Computed values

a free-standing (010) film of 6 cation layers cut from polar orthorhombic (Pca21) HfO2 (polar axis c, with 1 NH3 taken up on each face per 26 Å² cell) was studied in r2SCAN+rVV10 (remark: the same calculation in HSE06 missed its lab check; sensitive to the arrangement of H; the k-mesh can miss a band edge), where its bulk-referenced ionization potential (average of the two surfaces) equals 5.79 eV.

Within r2SCAN+rVV10, a slab model of the monoclinic HfO₂ (-111) surface (P21/c, free-standing, 6 cation layers) (Hf-site Sc doping in the second metal layer, 2 Sc and 1 vacant O site per 44 Å² of film, uncapped) (remark: not checked against measurements; the k-mesh can miss a band edge) is found to have an ionisation energy at the face closer to the dopants of 6.87 eV, an energy from the valence band maximum to the vacuum level at the far face of 6.85 eV, an electron affinity Eea of the film face nearer the dopant atoms of 3.32 eV, an EEA at the face opposite the dopant side of 3.29 eV and a theoretical band gap (counting any surface states) of 3.6 eV.

Within one-shot HSE06 on r2SCAN+rVV10 orbitals and geometries, a vacuum-separated ZrO₂ (112) slab containing 8 cation planes and constructed from the tetragonal structure (space group P42/nmc) (indexing cell: 3.6 × 3.6 × 5.2 Å, surface substitution: O → 2 F, count on each face: 1 per 37 Å² cell) (remark: this method missed its lab check; it may have no barrier to the lower form; only metastable; the k-mesh can miss a band edge) is found to have a bulk-referenced ionization potential (average of the two surfaces) of 9.52 eV.

a free-standing (001) slab of antipolar orthorhombic (Pbca) Hf₀.₅Zr₀.₅O₂ with 6 cation layers (indices based on a 10.0 × 5.2 × 5.1 Å unit cell, layered Hf/Zr ordering, 2 adsorbed H₂O per face, 53 Å² surface cell) was studied in one-shot HSE06 on r2SCAN+rVV10 orbitals and geometries (remark: not checked against measurements; sensitive to the arrangement of H; the k-mesh can miss a band edge), where its energy from the valence band maximum to the vacuum level (average of both surfaces) equals 7.22 eV, its E_vac − E_CBM averaged over both faces equals 1.32 eV and its theoretical band gap (counting any surface states) equals 5.9 eV.

Within r2SCAN+rVV10, a free-standing (10-11) film of 4 cation layers cut from hexagonal (P-3m1) La2O3 (indexed with a = 3.9 Å, b = 3.9 Å, c = 6.1 Å, no adsorbates) (remark: not checked against measurements; the k-mesh can miss a band edge) is found to have an energy from the valence band maximum to the vacuum level (average of both surfaces) of 2.40 eV, an E_vac − E_CBM averaged over both faces of 0.82 eV and a theoretical band gap (counting any surface states) of 1.6 eV.

Within r2SCAN+rVV10, the 2-cation-layer rutile (P42/mnm) SnO₂(100) slab in vacuum (unpassivated) (remark: the same calculation in HSE06 missed its lab check; the k-mesh can miss a band edge) is found to have a bulk-referenced ionization potential (average of the two surfaces) of 8.21 eV.

Within r2SCAN+rVV10, an isolated slab with 6 metal-atom layers built from bulk ferroelectric Pca21 HfO₂ in the (001) orientation (polar axis c, 1×2 cell, with 2 × (OH⁻ added on the positive face and H⁺ added on the negative face), doped with 1 Nb for Hf and 1 N for O per 52 Å² cell, dopants in the middle layers) (remark: not checked against measurements; sensitive to the arrangement of H; the k-mesh can miss a band edge) is found to have an IE (positive polar face) of 6.43 eV, an ionization energy of the negative polar surface of 5.21 eV, an E_vac − E_CBM at the positive polar face of 3.06 eV, a P− surface electron affinity of 1.84 eV and a theoretical band gap (counting any surface states) of 3.4 eV.

Within one-shot HSE06 on r2SCAN+rVV10 orbitals and geometries, a substrate-free film of 4 cation planes cut parallel to (100) from a halite-type GaN crystal (Fm-3m) (unpassivated) (remark: this method missed its lab check; the k-mesh can miss a band edge) is found to have a bulk-referenced ionization potential (average of the two surfaces) of 5.25 eV.

Within one-shot HSE06 on r2SCAN+rVV10 orbitals and geometries, a free-standing (-111) film of 6 cation layers cut from monoclinic (P21/c) ZrO2 (bare, doped with 1 La for Zr and 1 interstitial H per 44 Å² cell, dopants in the second cation layer) (remark: not checked against measurements; the k-mesh can miss a band edge) is found to have an ionisation energy at the face closer to the dopants of 7.82 eV, an energy from the valence band maximum to the vacuum level at the far face of 7.20 eV, an electron affinity Eea of the film face nearer the dopant atoms of 3.11 eV, an EEA at the face opposite the dopant side of 2.50 eV and a theoretical band gap (counting any surface states) of 4.7 eV.

Within one-shot HSE06 on r2SCAN+rVV10 orbitals and geometries, a free-standing (10-10) film of 6 cation layers cut from wurtzite (P63mc) ZnO (bare) (remark: not checked against measurements; the k-mesh can miss a band edge) is found to have an energy from the valence band maximum to the vacuum level (average of both surfaces) of 7.00 eV, an E_vac − E_CBM averaged over both faces of 4.54 eV and a theoretical band gap (counting any surface states) of 2.5 eV.

Within one-shot HSE06 on r2SCAN+rVV10 orbitals and geometries, a freestanding anatase (I41/amd) TiO₂ (001) slab with 6 cation layers (2 by 2 cell, each surface having taken up 1 NH₃ for every 57 Å²) (remark: this method missed its lab check; sensitive to the arrangement of H; the k-mesh can miss a band edge) is found to have a bulk-referenced ionization potential (average of the two surfaces) of 8.80 eV.

a slab model of the monoclinic Hf₀.₅Zr₀.₅O₂ (-111) surface (P21/c, free-standing, 6 cation layers) (Hf and Zr in alternate planes, bare, doped with 1 La for Hf and 1 interstitial H per 44 Å² cell, dopants in the outermost cation layer) was studied in one-shot HSE06 on r2SCAN+rVV10 orbitals and geometries (remark: not checked against measurements; the k-mesh can miss a band edge), where its ionisation energy at the face closer to the dopants equals 6.29 eV, its energy from the valence band maximum to the vacuum level at the far face equals 7.59 eV, its electron affinity Eea of the film face nearer the dopant atoms equals 1.16 eV, its EEA at the face opposite the dopant side equals 2.46 eV and its theoretical band gap (counting any surface states) equals 5.1 eV.